DFT results

Q: What does DD-r²SCAN give for an As_Ge-C_Ge pair in diamond-cubic Ge (Fd-3m, #227) (total magnetic moment 0 μB for q = +1 and 1 μB for q = 0) (remark: a lower electronic state was found; the pair isn't bound at some charges; one vibration describes it poorly; from an extrapolated curve; such values missed their lab check)?
A: The Huang Rhys factor (charge 0, from the geometry of charge +1) is 31.

Q: What does DD-r²SCAN give for the C_Si defect in beta-Si3N4 (total magnetic moment 0 μB for q = -2 and 1 μB for q = -3) (remark: one charge is never the lowest (negative U); one vibration describes it poorly; such values missed their lab check)?
A: The Huang Rhys factor (charge -2, from the geometry of charge -3) is 28, the effective phonon energy (charge -2, along the -2/-3 configuration coordinate) is 60 meV, the effective phonon energy (charge -3, along the -2/-3 configuration coordinate) is 56 meV and the emission width at 0 K (hole capture at charge -3) is 0.42 eV.

Q: What does DFT (r2SCAN) give for a C_Al-V_O pair in corundum (Al2O3) (total magnetic moment 1 μB for q = +2 and 0 μB for q = +1) (remark: one charge is never the lowest (negative U); a lower electronic state was found; one vibration describes it poorly; such values missed their lab check)?
A: The Huang Rhys factor (charge +2, from the geometry of charge +1) is 21, the effective phonon energy (charge +2, along the +2/+1 configuration coordinate) is 95 meV, the Huang Rhys factor (charge +1, from the geometry of charge +2) is 53, the effective phonon energy (charge +1, along the +2/+1 configuration coordinate) is 57 meV and the emission width at 0 K (electron capture at charge +2) is 0.58 eV.

Task: estimate the HISS result for a V_Si-H_i pair in α-quartz SiO2 (total magnetic moment 0 μB for q = -1 and 1 μB for q = -2) (remark: a lower electronic state was found; one charge is never the lowest (negative U); one vibration describes it poorly; such values missed their lab check).
Answer: Huang Rhys factor (charge -1, from the geometry of charge -2) 71, effective phonon energy (charge -1, along the -1/-2 configuration coordinate) 51 meV and effective phonon energy (charge -2, along the -1/-2 configuration coordinate) 31 meV

Task: estimate the hybrid DFT (HSE06) result for a Be_Ga-Mg_Ga pair in wurtzite GaN (total magnetic moment 0 μB for q = 0 and 1 μB for q = -1) (remark: one charge is never the lowest (negative U); the spin is unsure; one vibration describes it poorly; from an extrapolated curve; such values missed their lab check).
Answer: Huang Rhys factor (charge 0, from the geometry of charge -1) 13 and Huang Rhys factor (charge -1, from the geometry of charge 0) 62

Task: estimate the HISS result for Sn on Si's site next to interstitial Cl in diamond cubic Si (Fd-3m) (net spin 0 μB at charge +1 and 1 μB at charge 0) (remark: the pair isn't bound at some charges; one vibration describes it poorly; from an extrapolated curve; such values missed their lab check).
Answer: Huang Rhys factor (charge 0, from the geometry of charge +1) 13

Task: estimate the DD-r²SCAN result for the Y_Ge defect in α-quartz GeO2 (P3121, #152) (total magnetic moment 2 μB for q = +1 and 1 μB for q = 0) (remark: it has rearranged away from the named sites; the same atoms are lower as another defect; the spin is unsure; one vibration describes it poorly; such values missed their lab check).
Answer: Huang Rhys factor (charge +1, from the geometry of charge 0) 82, effective phonon energy (charge +1, along the +1/0 configuration coordinate) 16 meV, Huang Rhys factor (charge 0, from the geometry of charge +1) 99, effective phonon energy (charge 0, along the +1/0 configuration coordinate) 18 meV, emission width at 0 K (electron capture at charge +1) 0.45 eV and emission width at 0 K (hole capture at charge 0) 0.43 eV

Task: estimate the DD-r²SCAN result for the S_O defect in ordered Hf0.5Zr0.5O2 (Pc, #7) (O site, CN = 2 Hf + 1 Zr, ⟨d⟩ = 2.11 Å, M = 0 μB (q = +2) and 1 μB (q = +1), metastable geometry for q = +1) (remark: a lower electronic state was found; one charge is never the lowest (negative U); one vibration describes it poorly; such values missed their lab check).
Answer: Huang Rhys factor (charge +2, from the geometry of charge +1) 45, effective phonon energy (charge +2, along the +2/+1 configuration coordinate) 58 meV, Huang Rhys factor (charge +1, from the geometry of charge +2) 100 and effective phonon energy (charge +1, along the +2/+1 configuration coordinate) 27 meV

Q: What does DD-r²SCAN give for the C_i defect in zinc blende GaAs (F-43m, #216) (total magnetic moment 2 μB for q = 0 and 1 μB for q = -1) (remark: the spin is unsure; one vibration describes it poorly; such values missed their lab check)?
A: The Huang Rhys factor (charge 0, from the geometry of charge -1) is 44, the effective phonon energy (charge 0, along the 0/-1 configuration coordinate) is 8 meV, the Huang Rhys factor (charge -1, from the geometry of charge 0) is 29, the effective phonon energy (charge -1, along the 0/-1 configuration coordinate) is 15 meV and the emission width at 0 K (hole capture at charge -1) is 0.14 eV.

Q: What does DFT (r2SCAN) give for the Si_B defect in hexagonal BN (total magnetic moment 0 μB for q = +1 and 1 μB for q = 0) (remark: one vibration describes it poorly; such values missed their lab check)?
A: The Huang Rhys factor (charge +1, from the geometry of charge 0) is 40, the effective phonon energy (charge +1, along the +1/0 configuration coordinate) is 42 meV, the effective phonon energy (charge 0, along the +1/0 configuration coordinate) is 25 meV and the emission width at 0 K (hole capture at charge 0) is 0.44 eV.

Q: What does DFT (r2SCAN) give for the V_Sb defect in zinc blende GaSb (F-43m, #216) (total magnetic moment 0 μB for q = +1 and 1 μB for q = 0) (remark: one charge is never the lowest (negative U); one vibration describes it poorly; such values missed their lab check)?
A: The Huang Rhys factor (charge +1, from the geometry of charge 0) is 33, the effective phonon energy (charge +1, along the +1/0 configuration coordinate) is 9 meV, the Huang Rhys factor (charge 0, from the geometry of charge +1) is 35 and the effective phonon energy (charge 0, along the +1/0 configuration coordinate) is 9 meV.

Q: What does DD-r²SCAN give for Hf on In's site next to interstitial F in InGaZnO4 (P2/m) (with its cations ordered, on the In site with 6 O neighbours at a mean 2.19 Å, net spin 1 μB at charge +1 and 0 μB at charge 0, in a metastable form at charge +1) (remark: one vibration describes it poorly; from an extrapolated curve; such values missed their lab check)?
A: The Huang Rhys factor (charge +1, from the geometry of charge 0) is 50.

Task: estimate the hybrid DFT (HSE06) result for the Sn_La defect in hexagonal La2O3 (P-3m1, #164) (net spin moment: 0 μB for charge +1, 1 μB for charge 0, metastable defect configuration for charge 0) (remark: one charge is never the lowest (negative U); one vibration describes it poorly; such values missed their lab check).
Answer: Huang Rhys factor (charge +1, from the geometry of charge 0) 66, effective phonon energy (charge +1, along the +1/0 configuration coordinate) 31 meV and effective phonon energy (charge 0, along the +1/0 configuration coordinate) 21 meV

Task: estimate the DD-r²SCAN result for a Ga_In-V_In pair in bixbyite In2O3 (In sites with 6 O ligands, mean bond length 2.19 Å, and 6 O ligands, mean bond length 2.19 Å, net spin moment 0 μB when the charge is -1 and 1 μB when it is -2, metastable geometry at charge -1) (remark: a lower electronic state was found; one charge is never the lowest (negative U); one vibration describes it poorly; such values missed their lab check).
Answer: Huang Rhys factor (charge -1, from the geometry of charge -2) 52, effective phonon energy (charge -1, along the -1/-2 configuration coordinate) 55 meV and effective phonon energy (charge -2, along the -1/-2 configuration coordinate) 29 meV

Task: estimate the hybrid DFT (HSE06) result for a C_O-V_O pair in monoclinic HfO2 (P21/c, #14) (O sites with 4 Hf ligands, mean bond length 2.20 Å, and 3 Hf ligands, mean bond length 2.08 Å, net spin moment 0 μB when the charge is +2 and 1 μB when it is +1, metastable geometry at charge +1) (remark: it has rearranged away from the named sites; one charge is never the lowest (negative U); one vibration describes it poorly; such values missed their lab check).
Answer: Huang Rhys factor (charge +2, from the geometry of charge +1) 60, effective phonon energy (charge +2, along the +2/+1 configuration coordinate) 19 meV, Huang Rhys factor (charge +1, from the geometry of charge +2) 37 and effective phonon energy (charge +1, along the +2/+1 configuration coordinate) 25 meV

Task: estimate the DD-r²SCAN result for a Mg_Al-H_i pair in wurtzite AlN (P63mc, #186) (net spin moment: 0 μB for charge 0, 1 μB for charge -1, metastable defect configuration for charge -1) (remark: one charge is never the lowest (negative U); one vibration describes it poorly; from an extrapolated curve; such values missed their lab check).
Answer: Huang Rhys factor (charge -1, from the geometry of charge 0) 25

Q: What does DFT (r2SCAN) give for the Te_O defect in wurtzite ZnO (P63mc, #186) (net spin moment: 0 μB for charge +4, 1 μB for charge +3, metastable defect configuration for charge +3) (remark: the same atoms are lower as another defect; one charge is never the lowest (negative U); an unsure charge correction; one vibration describes it poorly; one charge would lose its carrier to a band; from an extrapolated curve; such values missed their lab check)?
A: The Huang Rhys factor (charge +4, from the geometry of charge +3) is 36.

Q: What does HISS give for an Al_Ga-V_O pair in monoclinic Ga2O3 (with the O site 3-coordinated by Ga (⟨d⟩ = 1.91 Å) and the Ga site 6-coordinated by O (⟨d⟩ = 2.00 Å), net spin moment 1 μ_B at q = +1, 0 μ_B at q = 0, q = 0 metastable) (remark: one charge is never the lowest (negative U); the pair isn't bound at some charges; one vibration describes it poorly; such values missed their lab check)?
A: The Huang Rhys factor (charge +1, from the geometry of charge 0) is 72, the effective phonon energy (charge +1, along the +1/0 configuration coordinate) is 28 meV, the Huang Rhys factor (charge 0, from the geometry of charge +1) is 55 and the effective phonon energy (charge 0, along the +1/0 configuration coordinate) is 24 meV.

Q: What does hybrid DFT (HSE06) give for the Ge_Y defect in cubic Y2O3 (yttrium site having 6 oxygen neighbours, mean distance 2.28 Å, excess of spin-up over spin-down worth 0 μB at charge +1 and 1 μB at charge 0) (remark: one charge is never the lowest (negative U); one vibration describes it poorly; from an extrapolated curve; such values missed their lab check)?
A: The Huang Rhys factor (charge 0, from the geometry of charge +1) is 61.